DFT results

Formula  Space group  Case  Functional  Remark  Result
Br/Cu(110) with 8.4 Br atoms nm⁻² adsorbed on the originally clean surface  -  reaction Br(g) → Br(surface), 0.72 nm² cell  RPBE//r2SCAN+rVV10  r2SCAN+rVV10 missed its lab check  coverage-averaged reaction energy, 0 → this coverage -2.30 eV
Σ61 (954)[-111] symmetric tilt grain boundary in bcc W  -  -  r2SCAN  -  distance from the centre of the largest interstitial void to the nearest atomic nucleus 2.06 angstrom
interstitial hydrogen in amorphous indium gallium oxide (In:Ga = 1:5)  -  180-atom sample no. 5  HSE06 (relaxed in HSE06) + transition-state theory with r2SCAN prefactors  a learned potential made the glass; the activation energy is too high, to judge by measurements  trap-limited defect diffusivity at 100 °C as log10(D in cm²/s), EF at the CBM, trapping in charge state -1 -17.4; trap-limited defect diffusivity at 200 °C as log10(D in cm²/s), EF at the CBM, trapping in charge state -1 -14.0; trap-limited defect diffusivity at 300 °C as log10(D in cm²/s), EF at the CBM, trapping in charge state -1 -11.8; trap-limited defect diffusivity at 400 °C as log10(D in cm²/s), EF at the CBM, trapping in charge state -1 -10.4
hydroxylated β-Ga2O3(010) with 5.8 terminal and 5.8 bridging OH/nm²  -  reaction O-H* + Hf(NMe2)4 → O-Hf(NMe2)3* + HNMe2 (first ligand exchange), 1.37 nm² cell  r2SCAN+rVV10  not checked against measurements; other bonds change too  reaction energy from separated reactants to separated products -1.67 eV; pre-desorption reaction energy, from separated reactants to adsorbed products -2.63 eV; desorption energy of the gaseous product 0.96 eV
Si(111):H with one H per top Si  -  etch step (*Si)SiH2F → *SiF + SiH2(g) (SiH2 leaving), 1.15 nm² cell  r2SCAN+rVV10  this method missed its lab check on desorption; a structure isn't fully relaxed  reaction energy including product desorption 3.08 eV
anatase TiO2 supercell of 8 formula units with 1 B and 1 Ta substituting for Ti  -  lowest arrangement found, stress-free, space group P1, the ideal anatase cell's axes a ≤ b, single domain at 0 K and fixed strain  r2SCAN+rVV10 with PBEsol's Born charges and ε∞  this method missed its lab check; the cell is polar, so this may be a frozen ferroelectric's response  εr along b between E = −1 and +1 MV/cm 43.4; b-axis induced polarization at E = 1 MV/cm (stiffer bias polarity) 3.70 μC cm⁻²; charged energy density for a b-axis field of 1 MV/cm with the dielectrically stiffer polarity 1.84 J/cm³; induced polarisation along the b axis at 1 MV/cm (softer polarity) 3.81 μC cm⁻²; dielectric energy density at 1 MV/cm applied in the more easily polarised sense of the b axis 1.91 J/cm³
(100) surface of β-ZrF4 with one ZrF4 unit added  -  ligand transfer F* + Al(CH3)3 → CH3* + AlF(CH3)2, which hands CH3 to the added Zr atom (originally bonded to 6 F), 1.54 nm² cell  r2SCAN+rVV10  the product has a lower form  zero-point energy correction to the reaction energy, from separated reactants to separated products 0.00 eV
SrCu2Si2  I4/mmm  -  RPBE  not checked against measurements  ballistic conductance per unit area across the (001) plane 0.659 ×10¹⁵ S/m²; ballistic conductance per unit area across the (100) plane 0.541 ×10¹⁵ S/m²; ballistic conductance per unit area across the (110) plane 0.528 ×10¹⁵ S/m²; ballistic conductance per unit area across the (101) plane 0.563 ×10¹⁵ S/m²; ballistic conductance per unit area across the (111) plane 0.540 ×10¹⁵ S/m²; average Sharvin conductance per unit area over all plane orientations 0.580 ×10¹⁵ S/m²
non-crystalline In–Ga–Zn oxide with [In]:[Ga]:[Zn] = 1:1:2  -  O atom (bonded to 1 Ga and 3 Zn; 3.81 Å from the defect) at an O vacancy holding one H (charge +1; as H on metal; the missing O was bonded to 1 In and 2 Zn; nearest metals Zn at 1.8 Å, In at 2.0 Å, Zn at 2.8 Å, Zn at 2.9 Å and Zn at 3.0 Å)  r2SCAN  not checked against measurements; a learned potential made the glass; without the cell's charged background, about 0.2 eV higher per unit of positive charge; with the core hole its sign may differ  initial-state O 1s core-level binding energy shift relative to the O average in the defect-free film -0.05 eV; initial-state chemical shift of the O 1s XPS binding energy from the same atom's defect-free value 0.12 eV
SF6 adsorbed on a bare TiN(100) slab  -  coverage 0.86 per nm², reacted: split into SF2 (unbound) and 4 × F (on Ti), 4 S-F bonds opened  rev-vdW-DF2  the same calculation in r2SCAN+rVV10 missed its lab check  reactive adsorption energy from the gas (negative if exothermic) -7.71 eV
AlF3 in the amorphous phase  -  reaction Al(HCOO)* + F* + HCOOH(g) → Al(HCOO)2* + HF(g) at a top Al atom (originally bonded to 5 F), 1.39 nm² cell  rev-vdW-DF2//r2SCAN+rVV10  not checked against measurements; a state may be metastable; one site of one small amorphous model  ΔE_uptake of the ligand 0.38 eV
water-solvated Si(OSiH3)2Cl-OSiH3  -  before any attack on the bond shown by the dash  B3LYP-D4/C-PCM  -  Si–O_LG distance (LG: leaving group) 1.606 angstrom